Simulation summary

Q: What does PBEsol give for In2GaAlN4 (I-4) (-1.5% biaxial strain in the (001) plane)?
A: The lowest optical phonon at the zone centre (negative if imaginary) is 138.7 cm⁻¹.

Q: What does PBEsol give for tetragonal NbRuCoAl (P4mm) (uniaxial [001] strain of +1%)?
A: The lowest optical phonon at the zone centre (negative if imaginary) is 161.6 cm⁻¹.

Q: What does PBE give for Ta2O5 (Cmmm) (+2.25% biaxial strain in the (001) plane)?
A: The lowest optical phonon at the zone centre (negative if imaginary) is -103.7 cm⁻¹, the mean electronic relative permittivity is 5.492 and the long-wavelength refractive index (mean over directions) is 2.344.
In the lab, unstrained Ta2O5 (phase not stated) shows an electronic permittivity of 4.8 and a refractive index of 2.28 (at 400 nm).

Q: What does GFN1-xTB (tight binding) give for trigonal CSi₃ (P3m1)?
A: The lowest optical phonon at the zone centre (negative if imaginary) is 126.5 cm⁻¹.

Task: estimate the PET-MAD-S 1.6 (machine-learned potential) result for trigonal Mg₃Hg₂ZnTe₆ (P3m1).
Answer: lowest optical phonon at the zone centre (negative if imaginary) 13.77 cm⁻¹

Q: What does PET-MAD-S 1.6 (machine-learned potential) give for NbTiV2Si4 (Pmmm)?
A: The lowest optical phonon at the zone centre (negative if imaginary) is 56.45 cm⁻¹.

Task: estimate the PBEsol result for RbKSn2O3 (R-3m) (-0.5% biaxial strain in the (0001) plane).
Answer: lowest optical phonon at the zone centre (negative if imaginary) -57.97 cm⁻¹

Task: estimate the AM05 result for HfWO4 (P4/mmm).
Answer: lowest optical phonon at the zone centre (negative if imaginary) 70.28 cm⁻¹

Q: What does r2SCAN give for rhombohedral ScGaO₃ (R3c)?
A: The lowest optical phonon at the zone centre (negative if imaginary) is 174.7 cm⁻¹.

Task: estimate the PBEsol result for rhombohedral Sr₂NCl (R3̄m) ((0001) biaxial strain, ε = +1%).
Answer: lowest optical phonon at the zone centre (negative if imaginary) 106.7 cm⁻¹, mean electronic relative permittivity 4.823 and long-wavelength refractive index (mean over directions) 2.196

Task: estimate the LDA result for tetragonal Pb₃CGe₂ (I4̄m2).
Answer: lowest optical phonon at the zone centre (negative if imaginary) 25.07 cm⁻¹

Q: What does MACE-MPA-0 (machine-learned potential) give for omeiite (OsAs₂) ((010) biaxial strain, ε = +0.5%)?
A: The lowest optical phonon at the zone centre (negative if imaginary) is 115.7 cm⁻¹.

Q: What does PET-OMat-S (machine-learned potential) give for cubic TiCoBi (F4̄3m) (in the unit cell of ZrCoBi)?
A: The lowest optical phonon at the zone centre (negative if imaginary) is 168.3 cm⁻¹.

Q: What does PET-OMAD-S (machine-learned potential) give for hexagonal V₆SnGe (P6̄m2)?
A: The lowest optical phonon at the zone centre (negative if imaginary) is 48.15 cm⁻¹.

Task: estimate the MACE-MPA-0 (machine-learned potential) result for VAl3O6 (R3).
Answer: lowest optical phonon at the zone centre (negative if imaginary) 215.6 cm⁻¹

Q: What does PBE give for Sr2TiSnO6 (P4/mmm) (on the lattice of Ba2TiSnO6)?
A: The lowest optical phonon at the zone centre (negative if imaginary) is -296.2 cm⁻¹, the mean electronic relative permittivity is 5.176, the long-wavelength refractive index (mean over directions) is 2.275 and the birefringence (extraordinary less ordinary index) is 0.044.

Task: estimate the PBEsol result for tetragonal NiCuAl₂ (P4/mmm) (in the unit cell of RuCuAl₂) (remark: doubtful: differences from other cells or methods may come from unequal k-meshes, smearings or other settings).
Answer: lowest optical phonon at the zone centre (negative if imaginary) 87.22 cm⁻¹

Task: estimate the optB88-vdW result for 3R-MoS2 (R3m).
Answer: lowest optical phonon at the zone centre (negative if imaginary) 274.3 cm⁻¹

Q: What does Stillinger-Weber (force field) give for Cd2Zn2S3Se (P3m1) (+1.5% biaxial strain in the (0001) plane)?
A: The lowest optical phonon at the zone centre (negative if imaginary) is 58.99 cm⁻¹.

Q: What does PBE give for cubic Ge₅C₃ (P4̄3m)?
A: The lowest optical phonon at the zone centre (negative if imaginary) is 138.6 cm⁻¹.

Q: What does SevenNet-0 (machine-learned potential) give for Rb3K3Ag2O2 (P-4m2)?
A: The lowest optical phonon at the zone centre (negative if imaginary) is 35.32 cm⁻¹.

Task: estimate the PBEsol result for calcite-type NiCO₃.
Answer: lowest optical phonon at the zone centre (negative if imaginary) 217.5 cm⁻¹

Task: estimate the PBE result for trigonal In₂AlPSb₂ (P3m1).
Answer: lowest optical phonon at the zone centre (negative if imaginary) 37.56 cm⁻¹

Q: What does PBE give for cubic V₂ReRu (Fm3̄m) (in the unit cell of Ta₂ReRu)?
A: The lowest optical phonon at the zone centre (negative if imaginary) is -49.93 cm⁻¹.

Q: What does non-SCC DFTB (tight binding) give for alpha-cristobalite SiO₂ (P4₁2₁2) (uniaxial [001] strain of -0.5%)?
A: The lowest optical phonon at the zone centre (negative if imaginary) is 38.87 cm⁻¹.

Task: estimate the SevenNet-l3i5 (machine-learned potential) result for Nb3Si (Pm-3m).
Answer: lowest optical phonon at the zone centre (negative if imaginary) 128.0 cm⁻¹

Task: estimate the PET-OMAD-S (machine-learned potential) result for tetragonal Al₄PAs₂Sb (I4̄2m).
Answer: lowest optical phonon at the zone centre (negative if imaginary) 83.92 cm⁻¹

Q: What does SevenNet-0 (machine-learned potential) give for rhombohedral LiAuCl₂ (R3̄m)?
A: The lowest optical phonon at the zone centre (negative if imaginary) is -67.46 cm⁻¹.

Task: estimate the MEAM (force field) result for Mn2Fe5Co (Amm2).
Answer: lowest optical phonon at the zone centre (negative if imaginary) 87.76 cm⁻¹

Q: What does PBEsol give for trigonal Mg₂CdZnO₄ (P3m1) ((112̄0) biaxial strain, ε = -2%)?
A: The lowest optical phonon at the zone centre (negative if imaginary) is 51.96 cm⁻¹.

Q: What does PW91 give for cubic Fe₃Al (Fm3̄m)?
A: The lowest optical phonon at the zone centre (negative if imaginary) is 205.2 cm⁻¹.

Task: estimate the PBEsol result for cubic WS₃ (Pm3̄m) ((111) biaxial strain, ε = +1.2%) (remark: doubtful).
Answer: lowest optical phonon at the zone centre (negative if imaginary) 50.85 cm⁻¹